CH$_{3}$CH$_{2}$OH* → CH$_{2}$CH$_{2}$OH* + H* on Ru(0001) precovered with 0.6 cymene nm⁻², 1.59 nm² cell, cymene: p-cymene by r2SCAN+rVV10//rev-vdW-DF2 (remark: the same calculation in rev-vdW-DF2 missed its lab check on clean surfaces' barriers; the clean surface's cell may differ in width) => E$_{TS}$(covered) − E$_{TS}$(clean), both relative to the gas phase 0.21 eV
adsorbed HCOOH → adsorbed COOH + adsorbed H on Ir(111) bearing 2.5 Me-amd ligands per nm², 1.61 nm² cell, Me-amd: N,N'-dimethylacetamidinate by RPBE//rev-vdW-DF2 (remark: it binds differently on the clean surface; the clean surface's cell may differ in width) => E$_{TS}$(covered) − E$_{TS}$(clean), both relative to the gas phase -0.13 eV